{"formula": "Heusler Co2NbAl", "sg": "Fm-3m", "xc": "r²SCAN", "shear modulus μ [GPa]": 111, "elastic modulus (E) [GPa]": 281}
{"formula": "ordered In0.5GaAl0.5O3", "sg": "Cm", "xc": "HSE06", "net spin moment [μB per atom]": 0.00}
{"formula": "ScTi2VC4", "sg": "Cmmm", "case": "(201) surface, sites: 2", "xc": "RPA, on RPBE's structures", "ΔE_ads of CO at the RPA level [eV]": -1.28}
{"formula": "Ta4Mo3Ir", "sg": "Pmmm", "xc": "r²SCAN", "V/N [Å^3/atom]": 16.4}
{"formula": "Ca16PdSi7O32", "sg": "Cm", "xc": "r²SCAN", "calculated band gap [eV]": 0.78}
{"formula": "Nb3Be2B4", "sg": "Cmmm", "xc": "r²SCAN", "V/N [Å^3/atom]": 9.8}
{"formula": "fergusonite LuNbO4", "sg": "C2/c", "case": "temperature: 300", "xc": "PET-OMat, anharmonic (SCPH), static frequency at 300 K, on a structure that the potential relaxed and DFT didn't", "static frequency of the lowest Γ-point optical phonon at 300 K from SCPH with a machine-learned potential [cm^-1]": 104}
{"formula": "CaHf3N4", "sg": "Pm-3m", "xc": "r²SCAN", "crystal density [g/cc]": 10.93, "cohesion energy [eV atom⁻¹]": 6.82, "DOS(EF) [per eV per atom]": 0.182}
{"formula": "ThHg3", "sg": "P6_3/mmc", "case": "(10-10) surface", "xc": "r²SCAN", "surface energy [J/m2]": 0.70}
{"formula": "Hf2CSe MAX phase", "case": "(0001) surface", "xc": "r²SCAN", "adsorption energy E_ads of H at the r2SCAN level [eV]": -1.42}
{"formula": "YRe2", "sg": "P63/mmc", "case": "(0001) surface", "xc": "the study of adsorption in BEEF-vdW (on RPBE's structures)", "BEEF-vdW ensemble uncertainty in the O adsorption energy [eV]": 0.21}
{"formula": "ThIr3Si2", "sg": "P6/mmm", "case": "(11-21) surface", "xc": "r2SCAN+rVV10", "surface energy [J/m2]": 2.00}
{"formula": "TmRuSi", "sg": "Pnma", "case": "(101) surface", "xc": "PET-MAD, on structures that it relaxed and DFT didn't", "remark": "on (101), with the saddle 0.94 eV below the gas", "activation energy for dissociative chemisorption of H2O(g) (ML potential energies and geometries) [eV]": 0.00}
{"formula": "Li2HfF6", "sg": "P-31m", "xc": "HSE06", "calculated band gap [eV]": 9.90}
{"formula": "RbNb6S8", "sg": "P-3", "xc": "r²SCAN", "V/N [Å^3/atom]": 18.6}
{"formula": "AlS", "sg": "Pnnm", "xc": "HSE06", "calculated band gap [eV]": 2.58}